Formula  Symmetry  System  Method  Result
Hf<sub>2</sub>Zr<sub>2</sub>C<sub>2</sub>SeS  P-6m2  3/3 superlattice  GGA-PBEsol  average DOS within approximately ±0.4 eV of the Fermi level 0.211 states/eV per atom
In<sub>2</sub>Ga<sub>2</sub>AsPSb<sub>2</sub>  P2  1/1 superlattice  SevenNet-0 (machine-learned potential)  transverse elastic wave velocity in the polycrystal 1.772 km/s; θ<sub>D</sub> from the mean sound velocity 192.8 K
PtAuAg<sub>2</sub>  R-3m  1/1 superlattice  vdW-DF-C09  E<sub>form</sub> -0.05 eV/atom
Sr<sub>2</sub>Ca<sub>4</sub>SeTe<sub>5</sub>  C2/m  -  HSE  calculated energy band gap 2.38 eV